Simulation summary

MS1 predicts that PdPtGe (F4̄3m) has a volume per atom of 16.1 Å³/atom. r2SCAN+D3(BJ) predicts that ZrTi₂S₅Se (P3m1) has a lowest q = 0 optical phonon frequency ν_opt (minus sign if imaginary) of 27.61 1/cm. SevenNet-0 (machine-learned potential) gives Cd₂Sn₂SSe₃ (P3m1) a heat of formation of -0.46 eV per atom. DFT-r2SCAN gives Ag₃VTe₄ (P4̄3m) (biaxially strained by +2% in the (110) plane) a strain energy of 2.449 meV atom⁻¹ and an average in-plane stress (σxx + σyy)/2 (tensile > 0) of 0.592 GPa. PET-OMat-S (machine-learned potential) gives InBiO2 (P63/mmc) a lowest q = 0 optical phonon frequency ν_opt (minus sign if imaginary) of 13.88 1/cm. DFT-PBEsol predicts that pyrochlore Lu2V2O7 (Fd-3m) (+2.4% uniaxial strain along [110]) has a volume per atom of 11.0 Å³/atom. DFT-PBEsol predicts that Ga₂AlSbAs₂ (Cm) has a lowest q = 0 optical phonon frequency ν_opt (minus sign if imaginary) of 62.79 1/cm, an average lattice thermal conductivity at 300 K of 21.45 W/m·K and an average lattice thermal conductivity of the isotopically pure crystal at 300 K of 21.78 W/m·K. DFT-PBEsol predicts that Sn₂Ge₂PAs₃ (C2) has a ρ_calc of 5.673 g cm⁻³, an average nearest-neighbor distance ⟨dNN⟩ of 2.478 Å, an a-axis lattice constant of 10.35 Å, a length of lattice vector b of 6.885 Å, a c-axis lattice parameter of 6.798 Å and a lattice parameter β (conventional cell) of 129.5 degrees. PET-OMAD-S (machine-learned potential) gives thortveitite-type Cd₂V₂O₇ a compression modulus of 91 GPa. WC gives Au₂Ag₂In₃Sn₅ (Fmm2) a volume per atom of 24.7 Å³/atom. r2SCAN+D3(BJ) predicts that Pt₄TeS₃Se₄ (Cm) has a mean interatomic distance between sulfur and its 3 nearest neighbouring atoms of 2.418 Å and a mean interatomic distance between tellurium and its 3 nearest neighbouring atoms of 2.623 Å. DFT-r2SCAN predicts that Be₂CdZnTe₄ (P3m1) (remark: without LO-TO splitting) has a maximum zone-center phonon frequency (no LO-TO splitting) of 478 1/cm.